| Crystal | Symmetry | System | Functional | Remark | Surface energy [J/m²] |
|---|---|---|---|---|---|
| BaIrGaO6 | P312 | (11-20) surface, 10.4 Å film | LDA | doubtful: it includes the strain energy of another functional's geometry | 0.83 |
| (001)-oriented InZn$_{5}$Zr$_{6}$ surface | Immm | 6.5 Å film | r2SCAN | - | 1.74 |